{"compound": "the reaction Si2H6* → 2 SiH3* on Ru(0001) precovered with 5.9 O per nm²", "system": "1.02 nm² cell", "method": "harmonic transition-state theory on optB88-vdW//rev-vdW-DF2", "remark": "the same calculation in rev-vdW-DF2 missed its lab check on clean surfaces' barriers", "log10 of the backward rate constant in s⁻¹ (300 °C, per site at unit coverages)": 6.6, "log10 of the reaction probability per collision from the gas (300 °C, if the layer doesn't block it)": 0.0}
{"compound": "Al(CH3)3Cl* + MoO2Cl* → Al(CH3)2Cl* + MoO2(CH3)Cl* on Mo(110)", "method": "harmonic transition-state theory on RPBE//rev-vdW-DF2", "remark": "only an estimate, as no saddle converged; further bonds break past the saddle", "log10 of the backward rate constant in s⁻¹ (300 °C, per site at unit coverages)": 0.4}
{"compound": "the reaction SiCl2I2* → SiClI2* + Cl* on Si-terminated C54-TiSi2(111)", "method": "harmonic transition-state theory on RPBE//rev-vdW-DF2", "log10 of the backward rate constant in s⁻¹ (300 °C, per site at unit coverages)": -1.1, "log10 of the reaction probability per collision from the gas (300 °C)": -16.2}
{"compound": "MoOI4* → MoOI3* + I* on the Si-terminated (10-11) surface of hexagonal MoSi2", "method": "harmonic transition-state theory on RPBE//rev-vdW-DF2", "remark": "the surface itself rearranges; the saddle has no imaginary mode on a rigid slab; the saddle is mainly another motion than the bond's breaking; further bonds break past the saddle", "log10 of the backward rate constant in s⁻¹ (300 °C, per site at unit coverages)": 3.2}